Computed values

Compound	Symmetry	Case	Functional	Remark	Result
perovskite CaTiO3 with 2 K for Ca and 1 O vacancy in 8 formula units	-	lowest arrangement found, stress-free, space group Pm, pseudocubic axes a ≤ b ≤ c	DFT-LDA	not checked against measurements; the perovskite cell's tilts and polarity may come from its cation order; includes local shifts around the defects	avg. Ti polar shift ∥ a 0.000 angstrom; average polar displacement of Ti along b 0.016 angstrom; average c-axis polar displacement of titanium atoms 0.056 angstrom
AbC/BcA-stacked HfSSe over HfS2 (S, Hf and Se planes from the bottom up)	-	sites lettered from the bottom, anions in capitals, strained to a common lattice	optB86b-vdW	not checked against measurements; sensitive to the choice of valence shells	total energy relative to the AbC AbC-stacked bilayer 25.11 meV per unit cell; perpendicular distance between facing atomic planes of neighbouring layers 3.099 angstrom
bare Ni(111)	-	ordered monolayer of the alcohol C8H18O (R-OH → RO* + ½ H2, R = octyl), 4.81 molecules per nm², 1 per cell	optB88-vdW on rev-vdW-DF2 geometries	not checked against measurements; noisy by about 0.05 eV	surface work function prior to functionalisation 5.38 eV
beta-Ga2O3	C2/m, monoclinic	Ir_Ga defect, charge +2, spin 1, on the Ga site with 6 O at a mean 2.00 Å, about Cs symmetry, nucleus: O with 1 Ir at 1.91 Å and 2 Ga at 1.92 Å, 1.91 Å from the atom with the most spin	r²SCAN on HSE06 geometries	in a test radical the isotropic part was over 25% off the all-electron value	Fermi contact hyperfine coupling a_iso of ¹⁷O -16.0 MHz; anisotropic ¹⁷O hyperfine coupling constant b (A∥ = a + 2b) -12.0 MHz
amorphous mixed oxide of indium, gallium and zinc in the atomic proportions 1:4:1	-	O atom (bonded to 3 Ga at 1.82 to 1.93 Å), defect-free, quenched sample 8	LAK on r²SCAN geometries	such values missed their lab check; a learned potential made the glass	¹⁷O QCC (C_Q) 4.53 MHz
α-quartz SiO2	P3221, trigonal	(S_O–O_i) defect complex, charge +1, spin 1/2, about C1 symmetry, nucleus: O with 2 Si at 1.62 Å, 3.07 Å from the atom with the most spin	r²SCAN on HSE06 geometries	in a test radical the isotropic part was over 25% off the all-electron value	Fermi contact hyperfine coupling a_iso of ¹⁷O -15.1 MHz; anisotropic ¹⁷O hyperfine coupling constant b (A∥ = a + 2b) -3.71 MHz
monoclinic ZrO2	-	(Hf_Zr–Si_Zr) defect complex, charge -1, spin 1/2, about C1 symmetry, nucleus: O with 1 Si at 1.69 Å and 2 Zr at 2.15 Å, 1.69 Å from the atom with the most spin	HSE	-	p contribution to the site's PAW-sphere spin magnetisation 0.035 electrons
bare Ge(100), with buckled dimers (p(2×2))	-	band of the C-H stretch of CH3 bonded to N (the higher in wavenumber of 2 such; one mode per cell) at the reacting site after the step Hf(NEtMe)4 → Hf(NEtMe)3* + NEtMe*, 1.3 nm² cell	GGA-PBEsol	another conformer than in r2SCAN+rVV10; the product may have lower forms	harmonic frequency 2834 1/cm
amorphous mixed oxide of indium, gallium and zinc in the atomic proportions 5:1:6	-	O atom (neighbours Zn at 1.92 Å (which has 4 O), Zn at 1.96 Å (4 O), Zn at 2.01 Å (4 O), Ga at 2.10 Å (3 O); 3.09 Å from the defect) at an O vacancy holding one H (charge -1; as H on metal; the missing O was bonded to 2 In and 1 Ga; nearest metals Ga at 1.6 Å, In at 1.7 Å, In at 2.4 Å, Zn at 3.3 Å and Zn at 3.7 Å)	r²SCAN	not checked against measurements; a learned potential made the glass; it may ionize in a larger cell; metals trap two of the electrons, and in HSE06 such forms are almost never as stable as charge +1; without the cell's charged background, about 0.2 eV higher per unit of positive charge; with the core hole its sign may differ	initial-state O 1s binding energy relative to the average for oxygen in the defect-free film 0.26 eV; O 1s BE shift (initial state only, same atom, defective minus pristine) -0.39 eV
amorphous mixed oxide of indium, gallium and zinc in the atomic proportions 1:3:2	-	Ga atom (bonded to 4 O; 3.64 Å from the defect) at interstitial H (charge -1; as H on metal; nearest metals Zn at 1.6 Å, Ga at 1.9 Å, Ga at 2.7 Å, Zn at 2.7 Å and Zn at 3.6 Å)	LAK on r²SCAN geometries	such values missed their lab check; a learned potential made the glass; usually not the lowest form at this charge	⁷¹Ga quadrupolar coupling constant C_Q 8.5 MHz
tantalum carbide Ta2C	P-3m1, trigonal	vacancy-mediated Be diffusion, on Ta's site, paired with a vacancy of Ta	r²SCAN	-	local magnetic moment on Be in the most stable configuration 0 Bohr magnetons; ΔV_rel (ground state) -5.2 Å^3; minimum Be-C distance in the ground state 1.87 angstrom
interstitial H near the interfaces of the Hf0.5Zr0.5O2/SiO2 stack on Si(001)	-	2.1 Å into the amorphous SiO2 from interface 2, the first interface of SiO2 with Hf0.5Zr0.5O2, bonded to 1 O at charge +1, bonded to 1 Hf at charge -1	r²SCAN	one site in one model; one charge is only metastable; not converged with the cell's size; the same calculation in HSE06 missed its lab check	defect level (+1/-1) above EV of silicon -0.01 eV
Cu(dmap)2 adsorbed on Al/Cu-terminated η2-CuAl(001) (axes b < c < a)	-	dmap: 1-dimethylamino-2-propoxide	RPBE//rev-vdW-DF2	the same calculation in rev-vdW-DF2 missed its lab check	adsorption energy (negative values indicate binding) -2.72 eV; E_form (ref. Cu(s), CH4(g), H2O(g), NH3(g), H2(g)) 10.37 eV
gas-phase ligand exchange Ti(N(CH3)2)4 + Al(CH3)2Cl → Ti(N(CH3)2)3Cl + Al(N(CH3)2)(CH3)2	-	-	transition-state theory with Eckart tunneling on ωB97M-V//ωB97X-D3(BJ)	not checked against measurements; a lower saddle may exist; overstated, as the saddle lies below the reactants	log10 of the fraction of collisions leading to reaction at 100 °C (high-pressure limit) 0.0; log10 of the fraction of collisions leading to reaction at 200 °C (high-pressure limit) -0.1; log10 of the fraction of collisions leading to reaction at 300 °C (high-pressure limit) -0.9; log10 of the fraction of collisions leading to reaction at 400 °C (high-pressure limit) -1.8
gallium aluminum phosphide GaAl3P4	P-43m, cubic	Rh_Al defect, an ordered alloy	HSE	a charge may not be stable	highest stable charge state 2 e; q_min (lowest stable charge state) -2 e
dissociation of adsorbed MoO2Br2 into adsorbed MoOBr2 and O on B-precovered Mo(321) (16.2 B atoms per nm²)	-	1.11 nm² cell	harmonic transition-state theory on r²SCAN+rVV10//rev-vdW-DF2	the same calculation in rev-vdW-DF2 missed its lab check on clean surfaces' barriers; the barrier may be too high, as the path starts above the reactants' lowest state; the surface itself rearranges; the layer rearranges into a higher form than its reference, and a lower one may exist; the search may have missed a lower arrangement of the layer; a lower path, on which other bonds change too, may exist; may be too fast, as any rise to the separated fragments isn't counted; further bonds break past the saddle	log10 γ at 300 °C, γ = reaction probability per gas-surface collision 0.0